Calculated properties

When Mo5As4 [I4/m] (+1.12% shear strain between [100] and [001]) is calculated with CHGNet 0.3.0 (machine-learned potential), the strain energy Es is 0.114 meV per atom and the shearing stress (τ) is 0.194 GPa.
Measurements on Mg3As2 (cubic, Ia-3) find a band gap of 2.6 eV. When beta-Mg3As2 [P-3m1] is calculated with LAK, the calculated Eg (direct) is 2.108 eV.